According to DFT-r2SCAN, Ti4NiAg in Cmmm (on the lattice of Ti4PdAg) has a density of states within about 0.2 eV of the Fermi level of 0.634 states/eV per atom.